Task: estimate the r²SCAN result for Nd₂PdPb in Amm2 (remark: 4f moments left out; the magnetic order is undecided).
Answer: highest magnetic moment on any atom 0.13 μ_B, magnetisation μ0M 0.03 T and magnitude of the spin polarisation P at the Fermi energy 10 %